- CH3CH2CH2 adsorbed on Ru(0001): rev-vdW-DF2 (remark: this method missed its lab check) ΔE_form (ref. CH4(g) and H2(g)) 1.28 eV
- NaCl-type AlN with 25% Zn and 12.5% Ta substitution on the cation sublattice, fully relaxed Al30Zn12Ta6N48 supercell, one special quasi-random structure: HSE06 on r2SCAN+rVV10 geometries (remark: not checked against measurements) valence band offset relative to the wurtzite phase (anion-aligned) -0.10 eV, conduction band edge position relative to the wurtzite conduction band edge, aligned at the anions -0.36 eV
- an isolated pair of neutral Ar and Bi atoms, lowest electronic state found, spin-unrestricted: scalar-relativistic r2SCAN number of unpaired electrons (nα − nβ) at r = 3.5 Å 3, number of unpaired electrons (nα − nβ) at r = 3.75 Å 3
- alpha-Ge, oxygen–hydrogen defect pair (O_{i}–H_{i}), most stable geometry for each charge state: HSE06 algebraically smallest eigenvalue of Pij, the elastic dipole tensor, in the +1 charge state with EF at the valence-band edge (positive if the crystal expands) 4.3 eV, intermediate principal value of the elastic dipole tensor (positive = expansive) for charge state +1, Fermi level at the VBM 5.1 eV, P_max(q = +1, EF = E_VBM), largest eigenvalue of the elastic dipole tensor (positive = expansion) 16.8 eV
- extra zinc atom in compacted amorphous SiO2, averaged over the lowest-energy site in each cell: HSE06 on r2SCAN geometries (remark: not checked against measurements; the glass is a bond-switching model) trap level Et − Ev (+2/0) 3.60 eV
- InGaZnO4 [P2/m], hydrogen–zinc defect pair (H_{i}–Zn_{Ga}), Ga and Zn ordered in rows, charge 0, Cs symmetry, atom: the defect's H, with 1 O as neighbours: r²SCAN on-site force constant along the stiffest axis (all other atoms fixed) 44.5 eV/Å², self-force constant along the middle principal axis with the rest of the lattice frozen 2.66 eV/Å², minimum principal value of the onsite force-constant tensor Φii (all other atoms clamped) 2.28 eV/Å², harmonic ZPE(H) − ZPE(D) 90 meV
- anatase TiO2 with 1 Ta for Ti and 1 N for O in 8 formula units, lowest arrangement found, stress-free, space group Cm, the ideal anatase cell's axes a ≤ b: PBEsol on r2SCAN+rVV10 geometries (remark: this method missed its lab check) ε∞,aa 6.72, ε^∞_bb 7.34, high-frequency relative permittivity parallel to the c axis 6.36
- β-ZrF4(100) carrying one extra ZrF4 formula unit, ligand transfer F* + Hhfac → hfac* + HF, which hands hfac to the added Zr atom (originally bonded to 6 F), in-plane supercell area: 1.54 nm2: RPBE//r2SCAN+rVV10 (remark: not checked against measurements) pre-reaction adsorption energy, negative for a bound state 0.04 eV, ΔE (separated reactants → separated products) 0.24 eV, energy of reaction from the isolated reactants to the adsorbed products, without desorption 1.06 eV